DFT results

crystal; space group; system; theory; theoretical band gap [eV]
Ta2V2C3 (001) surface; C2/m; 10.0 Å thick layer; HSE06; 0.00
MgYNi2Si2; P-3m1; -; PBEsol+DMFT; 0.00
SrMg2Pt (11-20) surface; R3m; 13.8 Å thick layer; LDA; 0.00
Ga4BP4Sb (11-20) surface; R3m; 3.8 Å thick layer; HSE06; 2.00
VW4Si10; Fmmm; -; HISS; 0.00
CaRuRhAs2; I-4m2; -; PBEsol; 0.00
LiCN4H2O; P-1; isolated sheet, 1 layer thick; rVV10; 4.16
RhPt2Ni2Al5 (110) surface; P4/mmm; 4.2 Å thick layer; HSE06; 0.00